Crystal & Case & Method & Remark & Result \\
\hline
MgSb2O6(100) with an AgInTe2(001) overlayer & - & r2SCAN+rVV10 & - & work of separation 0.82 J m-2; smallest cross-interface atomic separation 2.02 Å; interface dipole potential -0.75 eV \\
NbPd3(001) with a LaS(100) overlayer & - & r2SCAN+rVV10 & - & work of separation 2.03 J m-2; smallest cross-interface atomic separation 2.60 Å; V_CPD -2.38 eV \\
Hf2Sc2O7/GaN & - & r2SCAN with hybrid band edges & a learned potential made the glass; this method failed a lab check: barrier for electrons & conduction band offset of Hf2Sc2O7 with respect to GaN 1.897 eV \\
Sb(0001)/LaGaO3(100) (orthorhombic perovskite structure) & - & r2SCAN+rVV10 with HSE06 band edges & - & electron barrier height 2.42 eV \\
Zr5Pb3/6H-SiC(000-1) & - & DFT-r2SCAN & - & interfacial energy 1.13 J m-2 \\
In replacing Ge or Si at the interface between Si0.75Ge0.25 and the Si(110) substrate & 1.19×10¹⁴ per cm² & DFT-r2SCAN & the alloy is an ordered stand-in & ΔE (substituting for Si in Si0.75Ge0.25 atomic layer 2, relative to the main interface site) 0.00 eV; E(Ge site, bulk Si0.75Ge0.25) − E(main interface site) 0.03 eV; E(Si site, bulk Si0.75Ge0.25) − E(main interface site) -0.02 eV \\
GaSb/In0.8125Ga0.1875P0.3125Sb0.6875 heterojunction, (001) orientation, at the in-plane lattice constant of GaSb & - & HSE06 + SOC & - & valence band offset of GaSb with respect to In0.8125Ga0.1875P0.3125Sb0.6875 0.046 eV; computed Eg(GaSb) 0.589 eV \\
Nb3Ga/4H-SiC(0001) & - & DFT-r2SCAN & - & interfacial energy 1.43 J m-2 \\